Simulation summary

formula & symmetry & case & theory & remark & enthalpy of formation [eV/atom] \\
\hline
HfZrO$_{4}$ (hafnium zirconate) & P2$_{1}$/m & - & PBE & - & -3.41 \\
RuNiSi$_{2}$ & Pmn2$_{1}$ & - & LDA & doubtful: it includes the strain energy of another functional's geometry & -0.61 \\
LiInW$_{2}$O$_{6}$ & Fm$\bar{3}$m & - & r2SCAN & - & -1.92 \\
rhombohedral CsGeBr3 & R3m & - & PET-OMat-S (machine-learned potential) & - & -1.27 \\
Be3P2 & Ia-3 & - & LDA & doubtful: it includes the strain energy of another functional's geometry & -0.25 \\
LiAgCO$_{3}$ & P2$_{1}$ & - & SevenNet-0 (machine-learned potential) & - & -1.34 \\
W4Se5Te3 & P3m1 & - & PET-MAD-S 1.6+D3(BJ) (machine-learned potential) & - & -0.39 \\
NbS$_{2}$Cl$_{2}$ & C2/m & two-dimensional (2D) nanosheet, 1 monolayer & LDA & doubtful: it includes the strain energy of another functional's geometry & -1.24 \\